Q: What does r2SCAN + spin-orbit coupling give for Ga2Te2Se in Imm2?
A: The valence-band spin splitting is 10 meV, the k-linear spin-splitting coefficient of the valence band is 0.49 eV Å and the conduction band spin-splitting energy is 7 meV.

Task: estimate the r2SCAN + spin-orbit coupling result for ZnAcKS3 in P21/m, #11.
Answer: valence-band spin splitting 0.00 meV, k-linear spin-splitting coefficient of the valence band 0.00 eV Å, conduction band spin-splitting energy 0.00 meV and CB spin-splitting coefficient α 0.00 eV Å